DFT results

[ωB97X-D3(BJ)] gas-phase abstraction Cu(iPr-amd) + O → Cu(CH₃CH(CH₂)NC(CH₃)NCH(CH₃)CH₃) + OH, iPr-amd: N,N'-diisopropylacetamidinate: q_Cu (Hirshfeld, product 1) = 0.43 e, length of the newly formed O–H bond in the second product = 0.98 angstrom, second-product Mayer bond order for the newly created O–H bond = 0.99, Hirshfeld atomic charge of O in the second reaction product = -0.17 e